r²SCAN run on trigonal Au2 Ge2 Sc1 Y1 (space group P3m1, trigonal), biaxially strained by -0.8% in the (0001) plane finished: lattice parameter a = 4.339 Å, lattice parameter c = 7.209 Å, theoretical density = 9.508 g/cc, mean nearest-neighbour (NN) spacing = 2.688 Å, shortest Sc nearest-neighbour distance = 2.852 Å, longest Sc–neighbour distance in the first coordination sphere = 3.613 Å
r²SCAN run on orthorhombic In1 Pt2 Zn1 (space group Pmm2, orthorhombic), biaxially strained by +0.5% in the (010) plane finished: lattice parameter a = 2.916 Å, b lattice parameter = 4.603 Å, lattice parameter c = 4.804 Å, theoretical density = 14.69 g/cc, mean nearest-neighbour (NN) spacing = 2.735 Å, shortest In nearest-neighbour distance = 2.768 Å